formula & method & remark & result \\
\hline
Te87Ge13 glass & r²SCAN+rVV10 & a learned potential made the glass & density 5.57 g/cm³ \\
non-crystalline Fe57Zr17P15Hf11 & r²SCAN & a learned potential made the glass & density 8.085 g/cm³; mean coordination 12.145; mean bond length 2.743 Å; formation energy -0.278 eV/atom \\
Ge41Te33S26 glass & r²SCAN+rVV10 & a learned potential made the glass & density 4.516 g/cm³; Young's modulus 24.533 GPa; mean coordination 2.790; mean bond length 2.494 Å; formation energy -0.068 eV/atom \\
amorphous Si91Ti9 oxynitride with 29% N & a learned potential & - & density 2.586 g/cm³; number density 75.310 atoms/nm³; mean coordination of the cations 4.045 \\
amorphous Ga65In35 oxide & r²SCAN+rVV10 & a learned potential made the glass & density 5.892 g/cm³; Young's modulus 115.617 GPa; mean coordination of the cations 4.962; mean bond length 1.994 Å; formation energy -1.927 eV/atom \\
ZrO2-TiO2 glass (35 mol% TiO2, balance ZrO2) & r²SCAN+rVV10 & a learned potential made the glass & density 4.975 g/cm³; Young's modulus 135.127 GPa; mean coordination of the cations 6.335; mean bond length 2.073 Å; formation energy -3.536 eV/atom \\
amorphous Fe79B8P7Co6 & r²SCAN & a learned potential made the glass & density 7.39 g/cm³ \\
amorphous Hf57Al43 oxynitride with 22% N & r²SCAN+rVV10 & a learned potential made the glass & density 7.44 g/cm³ \\
La2O3-HfO2-Al2O3 glass (molar ratio 59.2:33.3:7.5) & r²SCAN+rVV10 & a learned potential made the glass & density 6.472 g/cm³; Young's modulus 86.262 GPa; mean coordination of the cations 6.177; mean bond length 2.358 Å; formation energy -3.677 eV/atom \\
SnO2-Al2O3-In2O3 glass (molar ratio 73.4:14.6:12) & r²SCAN+rVV10 & a learned potential made the glass & density 6.09 g/cm³ \\
SiO2-MgO glass (molar ratio 66:34) & a learned potential & - & density 2.438 g/cm³; number density 73.185 atoms/nm³; mean coordination of the cations 4.215 \\
amorphous Zr61Al23Hf16 oxide & r²SCAN+rVV10 & a learned potential made the glass & density 5.748 g/cm³; Young's modulus 134.422 GPa; mean coordination of the cations 6.082; mean bond length 2.075 Å; formation energy -3.574 eV/atom \\
Te55Ga27Sb10Ge8 glass & r²SCAN+rVV10 & a learned potential made the glass & density 5.448 g/cm³; Young's modulus 26.915 GPa; mean coordination 3.073; mean bond length 2.705 Å; formation energy -0.171 eV/atom \\
non-crystalline Mo74Al26 & r²SCAN & a learned potential made the glass & density 8.222 g/cm³; mean coordination 12.58; mean bond length 2.835 Å; formation energy 0.116 eV/atom \\
Sb57Te43 glass & r²SCAN+rVV10 & a learned potential made the glass & density 6.00 g/cm³ \\
amorphous In47Sn31Ga22 oxide & r²SCAN+rVV10 & a learned potential made the glass & density 6.554 g/cm³; Young's modulus 119.043 GPa; mean coordination of the cations 5.535; mean bond length 2.082 Å; formation energy -1.826 eV/atom \\
SnO2-SiO2-WO3 glass (molar ratio 67:25:8) & r²SCAN+rVV10 & a learned potential made the glass & density 5.48 g/cm³ \\
Te40Se26Ge25Sb9 glass & r²SCAN+rVV10 & a learned potential made the glass & density 5.081 g/cm³; Young's modulus 19.203 GPa; mean coordination 2.633; mean bond length 2.599 Å; formation energy -0.051 eV/atom \\
amorphous Co79B11C10 & r²SCAN & a learned potential made the glass & density 8.377 g/cm³; mean coordination 11.72; mean bond length 2.391 Å; formation energy 0.159 eV/atom \\
SiO2-GeO2-CaO glass (molar ratio 62:29:9) & r²SCAN+rVV10 & a learned potential made the glass & density 2.798 g/cm³; Young's modulus 59.225 GPa; mean coordination of the cations 4.195; mean bond length 1.756 Å; formation energy -2.628 eV/atom \\
Al2O3-HfO2-ZrO2 glass (molar ratio 43.9:43.2:12.9) & r²SCAN+rVV10 & a learned potential made the glass & density 5.640 g/cm³; Young's modulus 144.753 GPa; mean coordination of the cations 5.332; mean bond length 1.951 Å; formation energy -3.419 eV/atom \\
amorphous Si29Ge8Se63 & r²SCAN+rVV10 & a learned potential made the glass & density 3.383 g/cm³; Young's modulus 12.732 GPa; mean coordination 2.717; mean bond length 2.331 Å; formation energy -0.348 eV/atom \\
Al2O3-MgO-SiO2 glass (molar ratio 66.7:25:8.3) & r²SCAN+rVV10 & a learned potential made the glass & density 3.070 g/cm³; Young's modulus 144.821 GPa; mean coordination of the cations 4.533; mean bond length 1.832 Å; formation energy -3.180 eV/atom \\
Ta2O5-HfO2-GeO2 glass (molar ratio 25.8:41.5:32.7) & r²SCAN+rVV10 & a learned potential made the glass & density 7.12 g/cm³ \\